DFT results

MACE-MPA-0 (machine-learned potential) predicts that Ga2AlSb3 in I-4m2, No. 119 (-3% (001) biaxial strain) has a strain energy of 11.81 meV atom⁻¹ and a mean biaxial stress (tension positive) of -2.149 GPa.

PBEsol gives In2GaAlAs4 in Pmm2, No. 25 (remark: doubtful: the gap is so narrow that the bands may be crossed or inverted) a theoretical band gap of 0.07 eV.

r2SCAN predicts that Hg2Zn2S3Se in P3m1 has an electron effective mass of 0.08 m_e.

PBEsol gives Na2PF in P3, No. 143 (-1.5% [0001] uniaxial strain) a N(E) within ~0.4 eV of EF of 0.394 states/eV per atom, a strain energy of 0.560 meV atom⁻¹ and a uniaxial stress (+ tensile, − compressive) of -0.573 GPa.

PBE predicts that Ba2ZrHfO6 in P4/mmm (on the lattice of Ba2ZrTiO6) (remark: doubtful) has a harmonic mean of the directional hole effective masses of 1.098 m_e.

MACE-MPA-0 (machine-learned potential) predicts that ScInN2 in P-3m1, No. 164 (remark: without LO-TO splitting) has a highest-frequency Γ mode without LO–TO splitting of 575 cm^-1.

revPBE gives MgCd3Te4 in P3m1, No. 156 an average volume per atom of 37.5 Å3/atom.

PBEsol predicts that GeSiO4 in Cmmm (+1% biaxial strain in the (100) plane) has a unit cell dimension a of 6.041 Å, a b of 6.190 Å, a length of lattice vector c of 2.813 Å, a crystallographic density Dx of 5.200 g/cm³, a nearest-neighbor distance averaged over all atoms of 1.814 Å and a shortest bond length from Si to its first coordination sphere of 1.796 Å.